pristine tungsten (110) substrate, surface W atom (bonded to 10 W, and to 2 C of the adsorbate; 0.1 Å above the adsorbate-free surface's top heavy atom; one of 2 alike) beside the adsorbed product of the step RuCp2 → Ru(C5H5)* + C5H5*, 0.88 nm⁻² coverage
functional: RPBE ΔSCF on r2SCAN+rVV10 geometries
remark: its lab check passed, but had no case like this; the product may have lower forms
core-level W 4f7/2 binding energy (from the Fermi level, calibrated to one measured line): 31.29 eV
core-level W 4f7/2 binding-energy shift (relative to the substrate's own line): -0.10 eV